{"compound": "Bi3SbIn4O12", "space_group": "Pm, #6", "method": "PBEsol", "mean atomic volume [A^3/atom]": 13.6}
{"compound": "CdTlSbTe", "space_group": "R3m, #160", "method": "r2SCAN", "mean atomic volume [A^3/atom]": 36.5}
{"compound": "PbCdSnSe3", "space_group": "P3m1, #156", "method": "r2SCAN", "mean atomic volume [A^3/atom]": 26.5}
{"compound": "LaW2Si2C", "space_group": "P4/mmm, #123", "method": "PBEsol", "mean atomic volume [A^3/atom]": 16.0}